Computed values

When CaCu₆Ge₂ (P4/mmm, tetragonal) is calculated with PBEsol, the D(E) averaged from about 0.2 eV below to about 0.2 eV above EF is 0.286 states/eV per atom.